Computed values

formula  symmetry  functional  remark  result
ReSTe  P63mc  PBE+D3(BJ)  without LO-TO splitting  top optical phonon 379 cm⁻¹
Bi₃SbSe₆  R3m  DFT (LDA)  -  volume 27 Å³ per atom